First-principles data

RPBE on rescaled r2SCAN geometries gives an isolated 2.99 nm thick (111) slab of HfN (Fm-3m) (thickness 23 atomic layers, two Hf-terminated surfaces, T = 300 K, I ∥ [1-21]) (remark: not checked against measurements; a slightly lower magnetic state may exist) a ballistic conductance per width of 27.5 G₀/nm, a ballistic conductance per cross-sectional area of 0.705 ×10¹⁵ S/m², a ratio to the bulk's ballistic conductance per area of 0.622 and a ratio to the bulk's conductivity (at the same constant relaxation time) of 0.352. r2SCAN+rVV10 predicts that a short-circuited Ir(001)/PbZr0.5Ti0.5O3(001)/Ir(001) capacitor with a tetragonal P4mm film (16 cation planes thick, ending in (Zr,Ti)O2 below and PbO above, ordered alloy, fcc Ir strained to fit the film, abrupt single-domain model, polarized away from the top interface, at the interface that the polarization points toward) (remark: not checked against measurements) has a distance from the film's outermost cations to the electrode's first plane of 1.99 Å, a buckling of the electrode's first plane of 0.19 Å, a Bader charge of the nearer half of the electrode of -1.56 e/nm², a mean Bader charge of the film's outermost O of -1.21 e and a greatest height of the film's O beyond its outermost cations of -0.16 Å. DFT (r2SCAN) gives Li on Ga's site next to Sn on Ga's site in wurtzite GaN (P63mc) (charge -1, Cs symmetry, local vibrational mode: the 2nd highest of 9, mostly of atoms other than the defect's Li) (remark: may lie within the host's longitudinal optical band) a share of the mode's kinetic energy (on an N 2.04 Å from the defect's Li) of 0.41, a share of the mode's kinetic energy (on an N 2.00 Å from the defect's Li, the higher in share of 2 such) of 0.14, a share of the mode's kinetic energy (on an N 2.00 Å from the defect's Li, the lower in share of 2 such) of 0.13 and a share of the mode's kinetic energy (on an N 2.03 Å from the defect's Li) of 0.03. rev-vdW-DF2 gives an ordered monolayer of the aminosilane C12H29NSi (O-H* + R-SiMe2(NMe2) → O-SiMe2R* + HNMe2, R = octyl) on Si(111), with one OH on each top Si atom (remark: not checked against measurements; a small difference, which magnifies errors; at one density or more, includes a rearrangement of the surface) a reaction energy per added molecule (on going from 2.61 to 3.13 per nm², negative if favourable) of 0.9 eV. DFT (r2SCAN) predicts that polar orthorhombic (Pca21) HfO2 with Sr on 3.12% of the cation sites and Nb on 6.25% of the cation sites (zero external stress, one Hf29Nb2SrO64 SQS supercell, one domain, index 1 for the long axis and 3 for the polar axis, pointing along P relative to fluorite) (remark: not checked against measurements) has a piezoelectric constant e33 of -1.30 C/m², a piezoelectric constant e31 of -2.12 C/m², a piezoelectric constant e32 of -1.55 C/m², a piezoelectric constant e15 of -0.29 C/m² and a piezoelectric constant e24 of 0.72 C/m². HSE06 on r2SCAN geometries predicts that an O atom (bonded to 1 In and 3 Ga; 3.59 Å from the defect) at an O vacancy (charge +2; the missing O was bonded to 1 In and 2 Ga; nearest metals Ga at 2.5 Å, In at 2.7 Å, In at 3.4 Å, Ga at 3.6 Å and Ga at 3.7 Å) in amorphous In-Ga oxide (In:Ga = 1:5) (remark: such values missed their lab check; a learned potential made the glass; includes a lasting rearrangement of the glass) has a quadrupole coupling C_Q of ¹⁷O of 3.36 MHz. DD-PBE0 on HSE06 geometries predicts that Pd on Al's site in α-Al2O3 (R-3c) (charge 0, spin 1/2, about C1 symmetry, nucleus: O with 3 Al at 1.82 to 1.96 Å and 1 Pd at 2.14 Å, 2.14 Å from the atom with the most spin) has an isotropic ¹⁷O hyperfine coupling a of -77.9 MHz, an axial ¹⁷O hyperfine coupling b (A∥ = a + 2b) of -25.3 MHz, a quadrupole coupling eQVzz/h of ¹⁷O of 2.32 MHz and a net spin on the atom (in its Voronoi cell) of 0.141 electrons. PBE0-D3(BJ)/SMD//B3LYP-D4 gives the aqueous cleavage of the Hf-O bond of Hf(OH)3-OAl(OH)2(H2O) (a cluster model of doped or mixed HfO2) by H2O2 (keeping its O-O bond) (3 further explicit waters, etchant at 1 mol/L, a path on which the metal first binds the new group) (remark: this method missed its lab check; the metal has fewer neighbors than in many solids, so may react far more easily than its film; the metal may hold too few waters; ωB97M-V's barriers on metals are below measured ones; forms with a further bridge, which can be much lower, were left out) a log10 of the Eyring rate per bond in s⁻¹ (25 °C, 1 mol/L of etchant) of 5.8. LC-ωPBE-D3(BJ)/SMD//B3LYP-D4 predicts that Si-Si bond cleavage in SiF3-SiH2F (a cluster model of silicon) by OH⁻ in aqueous solution (associative pathway, 3 additional explicit waters, etchant concentration 1 mol/L) (remark: this method missed its lab check; the change with temperature is unreliable) has a log10 of the Eyring rate per bond in s⁻¹ (80 °C, 1 mol/L of etchant) of -1.4. PBEsol on HSE06 geometries gives As_{Ga} in monoclinic Ga2O3 (charge +1, spin 1/2, on the Ga site with 4 O at a mean 1.84 Å, about Cs symmetry, nucleus: O with 1 As at 1.80 Å and 2 Ga at 1.96 Å, 1.8 Å from the atom with the most spin) (remark: this charge is never the stable one) an isotropic ¹⁷O hyperfine coupling a of -139 MHz, an axial ¹⁷O hyperfine coupling b (A∥ = a + 2b) of -28.8 MHz and a net spin on the atom (in its Voronoi cell) of 0.174 electrons. PBE0-D3(BJ) on r2SCAN+rVV10 geometries gives one Ar atom in amorphous Si44O66 (SiOₓ, x = 1.5) (lowest-energy interstitial site of one cell, centre 3.36 Å from the nearest pristine host atom, shortest contact with the host Ar···O 3.38 Å) (remark: not checked against measurements; the glass is a bond-switching model) a solution energy (from the free gas, negative if bound) of -0.28 eV. DFT (r2SCAN) gives Ru (Fm-3m) (under a constant hydrostatic tension of 2 GPa, in shear on (111) along [11-2], other stresses relaxed, stress and strain counted from the hydrostatic state) (remark: past the first instability in r2SCAN) a strain normal to the plane (at 10.5% shear strain) of 0.5 %, a strain normal to the plane (at 14% shear strain) of 0.8 %, a strain normal to the plane (at 17.5% shear strain) of 1.3 %, a strain normal to the plane (at 21% shear strain) of 1.7 % and a strain normal to the plane (at 24.5% shear strain) of 2.3 %. r2SCAN on HSE06 geometries predicts that the W_{Hf}-O_{i} complex in monoclinic HfO2 (P21/c) (charge +1, spin 1/2, about C1 symmetry, nucleus: Hf with 8 O at 2.05 to 2.36 Å, 2.11 Å from the atom with the most spin) (remark: this charge is never the stable one) has a net spin on the atom (in its Voronoi cell) of -0.014 electrons. r2SCAN+rVV10 gives the band of the Ga-O stretch of OH bonded to Ga (mixed with the Sn-O stretch of O bonded to Ga, In and Sn; Ga-O stretch of O bonded to Ga, In and Sn; 2 modes per cell) at the reacting site after the step O-SnMe3* + H2O → O-SnMe2(OH)* + CH4 (earlier: SnMe4 binds at O-H and loses Me as CH4) on amorphous InGaZnO4 surface carrying 6.9 × 10¹⁴ OH/cm² (1.2 nm² supercell) (remark: such values missed their lab check in r2SCAN+rVV10; one small patch, and a learned potential made the glass; the product may have lower forms) a harmonic wavenumber (intensity-weighted mean) of 662 cm-1 and a harmonic wavenumber with D in place of H of 658 cm-1. ωB97X-D3(BJ) gives the reaction of SiCl3NH2 with NH3 to form SiCl2(NH2)2 and HCl in the gas phase an activation entropy at 298 K and 1 bar (from separated reactants, singlet path) of -163.9 J/(mol K) and a zero-point contribution to the activation enthalpy (from separated reactants, singlet path) of 9.5 kJ/mol. ωB97M-V/SMD//B3LYP-D4 gives the reaction of H3PO4(aq) with the silicon nitride model cage Si4(NH)6 that breaks the Si–N bond of Si(OH)-NH at one corner (remaining corners terminated with H) (associative pathway, 3 additional explicit waters, etchant concentration 1 mol/L) (remark: this method missed its lab check) a Gibbs energy of the fourth intermediate relative to the separated reactants (adduct, 25 °C) of -27.2 kJ/mol and a Gibbs energy of the third transition state relative to the separated reactants (Si-N breaks, 25 °C) of -26.2 kJ/mol. r2SCAN with semicore states gives a Zn atom (bonded to 4 O at 1.89 to 2.15 Å) in amorphous oxide with a metal composition of In:Ga:Zn = 2:1:3 (defect-free, melt-quenched sample 7) (remark: such values missed their lab check; a learned potential made the glass) a quadrupole coupling C_Q of ⁶⁷Zn of -25.6 MHz. DFT (r2SCAN) predicts that an Hf atom inserted into amorphous InGaZnO4 (q = +4, average of the lowest-energy sites of the cells) (remark: this method missed its lab check; a learned potential made the glass) has a distance from Hf to its nearest atom of 2.01 Å. r2SCAN ΔSCF on r2SCAN+rVV10 geometries predicts that a Cl atom (bonded to Cl, and to O and Zr of the surface) of intact adsorbed Cl2 on hydroxylated monoclinic ZrO2(-111), with 4.5 bridging OH per nm² (coverage 0.75 per nm²) (remark: not checked against measurements; at best metastable, as a reacted form is lower; a bond of the surface opens) has an initial-state part of the Cl 2p3/2 shift (relative to Cl bonded to Cl in gaseous Cl2) of -0.16 eV. hybrid DFT (HSE06) gives B-site Cu in cubic BN (boron nitride) (F4̄3m, #216) (charge -1, spin 1/2, about Cs symmetry, nucleus: B with 4 N at 1.49 to 1.58 Å, 2.6 Å from the atom with the most spin) a quadrupole coupling eQVzz/h of ¹¹B of -0.68 MHz, a field-gradient asymmetry η of 0.41, a net spin on the atom (in its Voronoi cell) of 0.000 electrons and a net p spin on the atom (in its PAW sphere) of 0.001 electrons. r2SCAN ΔSCF on HSE06 geometries predicts that an O atom (bonded to 3 Al at 1.74 to 1.91 Å; 3.6 Å from the defect's centre; 1.5 Å into the amorphous Al2O3 from the interface) at an O vacancy with added 2 F (charge 0; 0.2 Å into the amorphous Al2O3 from the interface) in a stack of Al2O3 on SiO2 (both amorphous) (remark: atoms' shifts narrowly missed their lab check; one small model of the interface) has a core-level O 1s binding-energy shift (relative to the mean line inside the amorphous Al2O3 without the defect) of -0.48 eV. DFT (LDA) gives wurtzite GaN co-doped with Mg (12.5% of cation sites) and Sn (12.5% of cation sites) (zero stress, single Ga36Mg6Sn6N48 SQS, homogeneous polarization switching via the nonpolar h-BN-like phase) (remark: the same calculation in r2SCAN+rVV10 missed its lab check; real films switch at far lower fields) an intrinsic coercive field from the path's steepest slope (forward) of 32.7 MV/cm and an intrinsic coercive field from the path's steepest slope (backward) of 32.8 MV/cm. HSE06-D3(BJ)//r2SCAN+rVV10 predicts that the reaction N2H4 → NHNH2* + H* (dissociative adsorption) on anatase TiO2(101) without adsorbates (1.16 nm² surface cell) (remark: r2SCAN+rVV10 missed its lab check on barriers; a higher saddle may lie on the way) has an activation barrier (from the adsorbed state) of 1.24 eV, a transition-state energy (relative to the separated reactants) of -0.18 eV and a reverse barrier of 0.27 eV. r2SCAN+rVV10//rev-vdW-DF2 gives adsorbed HCl on Si-terminated CoSi2(111) carrying 10.8 pre-adsorbed H per nm² (1.12 nm² surface supercell) (remark: the same calculation in rev-vdW-DF2 missed its lab check on clean surfaces) an adsorption energy (negative if bound) of -0.26 eV and a change in adsorption energy from the clean surface (positive if weaker) of -0.04 eV. HSE06 on r2SCAN geometries gives a Zn atom (bonded to 4 O; 3.24 Å from the defect) at an O vacancy holding two H (charge 0; as two H on metals; the missing O was bonded to 2 In and 2 Zn; nearest metals Zn at 1.8 Å, In at 2.2 Å, In at 2.4 Å, Zn at 2.6 Å and Ga at 3.3 Å) in amorphous In-Ga-Zn oxide (In:Ga:Zn = 1:1:2) (remark: such values missed their lab check; a learned potential made the glass) a quadrupole coupling C_Q of ⁶⁷Zn of -21.2 MHz. DFT (PBEsol) predicts that Zn migration by the vacancy mechanism in CaF2 (Fm-3m) (path: the lowest for long-range travel, on Ca's site, paired with a vacancy of Ca, charge -2) (remark: a rival form or path lies close; not checked against measurements) has a migration volume (positive if pressure raises the barrier) of 13.3 Å³, a slope of the migration barrier with tensile biaxial strain in the (001) plane (minimum over orientations) of -167 meV/%, a slope of the migration barrier with tensile biaxial strain in the (001) plane (maximum over orientations) of -33 meV/%, a slope of the migration barrier with tensile strain under uniaxial stress along [110] (minimum over orientations) of -69 meV/% and a slope of the migration barrier with tensile strain under uniaxial stress along [110] (maximum over orientations) of 42 meV/%. DFT (r2SCAN) gives an O atom (bonded to 1 In and 2 Ga; 3.43 Å from the defect) at an O vacancy holding one H (charge +1; as H on metal; the missing O was bonded to 3 Ga; nearest metals Ga at 1.8 Å, Ga at 2.0 Å, Ga at 2.5 Å, Ga at 3.4 Å and In at 3.6 Å) in amorphous oxide with a metal composition of In:Ga:Zn = 1:4:1 (remark: such values missed their lab check; a learned potential made the glass) a quadrupole coupling C_Q of ¹⁷O of 3.83 MHz and a field-gradient asymmetry η of 0.75. TASK gives interstitial O near SiO2 on the (0001) and (000-1) faces of 4H-SiC (SiO2/4H-SiC interface 1 (Si face, (0001)), 4.6 Å into the 4H-SiC, bonded to 1 C and 1 Si for q = 0, to 3 Si for q = -2) (remark: one site in one model; one charge is only metastable; a charge may be bound only by the small cell; the same calculation in HSE06 missed its lab check) a transition level above valence band of 4H-SiC (0/-1) of 3.30 eV. TASK on r2SCAN+rVV10 geometries gives Sb-substituted 2H-MoS2 (P63/mmc, 2.08% of S replaced, N_Sb = 7.7×10²⁰ cm⁻³) (layered bulk, neutral dopants in a periodic supercell, undoped r2SCAN+rVV10 lattice parameters, without SOC) (remark: the same calculation in HSE06 missed its lab check) an optical effective mass of the holes of 0.962 m_e and a unscreened plasma energy of 1.05 eV. DFT (r2SCAN) gives Ge (Fd-3m) with Mg on 1.56% of the Ge sites (6.8×10²⁰ cm⁻³) (periodic array of neutral dopants, at the undoped r2SCAN lattice, no spin-orbit coupling, conduction band edge taken at L) (remark: not checked against measurements) a shift of the valence band edge on doping (aligned at the host's cores) of 0.204 eV, a spectral weight kept by the valence band edge of 84 %, a share of the valence band edge on Mg of 1.3 %, a shift of the conduction band edge on doping (aligned at the host's cores) of 0.077 eV, a spectral weight kept by the conduction band edge of 90 % and a share of the conduction band edge on Mg of 0.2 %. HSE06-D3(BJ)//r2SCAN+rVV10 gives the reaction O-La(iPrCp)2* + H2O + H2O → O-La(iPrCp)(OH)* + iPrCpH + H2O (co-reactant's ligand exchange; following O-H* + La(iPrCp)3 → O-La(iPrCp)2* + iPrCpH; the grafted La is bonded to two O and two OH of the surface) on SiO2(101) (α-cristobalite, 4.9 single silanols/nm²) (1.63 nm² surface cell) (remark: r2SCAN+rVV10 missed its lab check on barriers; a higher saddle may lie on the way) an activation barrier (from the adsorbed state) of 1.55 eV, a transition-state energy (relative to the separated reactants) of -0.06 eV, a reverse barrier (from the adsorbed products) of 0.92 eV and an overall barrier (largest rise from any state to a later one, desorption included) of 2.10 eV. PBEsol on rescaled r2SCAN geometries predicts that a free-standing 0.93 nm thick (0001) film of Ti (P63/mmc) (4 atomic layers, 300 K, current along [11-20]) (remark: not checked against measurements; the relaxation wasn't fully converged; functionals differ widely on its moments) has a ballistic conductance per width (Fermi level shifted by -0.2 eV) of 11.1 G₀/nm, a ballistic conductance per width (Fermi level shifted by -0.1 eV) of 11.8 G₀/nm, a ballistic conductance per width (Fermi level shifted by +0.1 eV) of 11.7 G₀/nm and a ballistic conductance per width (Fermi level shifted by +0.2 eV) of 12.0 G₀/nm.